Simulation summary

compound; symmetry; case; method; remark; defect formation energy at mid-gap [eV]
Mg2C3; Pnnm; N on C's site, site 4g at 0.21 0.88 0, in the growth that favours it most; r²SCAN with HSE06 band edges; further charges may be stable; 0.98
Ga7Se10; R32; Se vacancy, site 9d at 0.59 0 0, in the growth that favours it most; r²SCAN+rVV10 with HSE06 band edges; further charges may be stable; 1.53
tetragonal NaCsTe; P4/nmm; F_Te, in the growth that favours it most; r²SCAN+rVV10 with HSE06 band edges; -; 0.42
monoclinic In₂Te₂Se; Cc; N_Se, in the growth that favours it most; r²SCAN+rVV10 with HSE06 band edges; -; 3.82
stannite SnCdAg₂S₄; -; Cd_Sn, in the growth that favours it most; r²SCAN+rVV10 with HSE06 band edges; -; 1.78
triclinic C₁₆H₁₆O₅S; P1̄; N_O, site 2i at 0.38 0.75 0.55, in equilibrium with the phases into which the crystal would decompose; r²SCAN+rVV10 with HSE06 band edges; -; 1.32
CdGa4As4Se; R3m; C on As's site, site 3a at 0 0 0.85, in the growth that favours it most; r²SCAN with HSE06 band edges; -; 1.79
cubic AlIn₃As₄; P4̄3m; Cr_In, in the growth that favours it most; r²SCAN+rVV10 with HSE06 band edges; -; 1.46
rhombohedral Rb₂CdSe₂O₆; R3̄m; V_O, in the growth that favours it most; r²SCAN with HSE06 band edges; -; 1.43
MgGeSb2; I-42d; Ge on Sb's site, in the growth that favours it most; r²SCAN+rVV10 with HSE06 band edges; -; 0.61
tetragonal potassium tetrahydroborate; -; Liᵢ, in equilibrium with the phases into which the crystal would decompose; r²SCAN with HSE06 band edges; further charges may be stable; -0.35
orthorhombic disilver trioxide; Fdd2; Cl_O, site 8a at 0 0 0.09, in equilibrium with the phases into which the crystal would decompose; r²SCAN with HSE06 band edges; further charges may be stable; 1.05